When tetragonal Ti4AgZn in P4/mmm is calculated with r²SCAN, the atomic volume is 16.6 A^3/atom.
We ran r²SCAN on tetragonal Au4Ag in I4/mmm and found that its atomic volume is 17.5 A^3/atom.
We ran TM on trigonal RbCsPtC2 in P3m1 and found that its atomic volume is 27.2 A^3/atom.
We ran PET-MAD-S 1.6+D3(BJ) (machine-learned potential) on Y2ScInN4 in Cmmm (at 2 GPa) and found that its atomic volume is 13.1 A^3/atom.